{"compound": "AlPtLi3", "space_group": "R3m", "system": "(0001) face", "method": "DFT-r2SCAN", "surface energy [J/m2]": 0.65}
{"compound": "HfIr3", "space_group": "Pm-3m", "method": "DFT-r2SCAN", "net spin moment [μ_B/atom]": 0.00}